- 2H-WS2 (P63/mmc) with Os on 4.17% of the W sites (7.7×10²⁰ cm⁻³), bulk layered crystal, periodic array of neutral dopants, at the undoped r2SCAN+rVV10 lattice, site symmetry mm2, no spin-orbit coupling: HSE06 on r²SCAN+rVV10 geometries (remark: not checked against measurements; the valence band edge is ill-defined) avg. energy of the Os d level in the CB (vs. VBM) 2.00 eV, Os d-band minimum in the conduction band (relative to EV) 1.98 eV, high-energy edge of the osmium d level in the conduction band, measured from the top of the valence band 2.03 eV, electron filling of the osmium d level resonant with the conduction band 0.0 %, fraction of the conduction-band Os d level localized on Os 30 %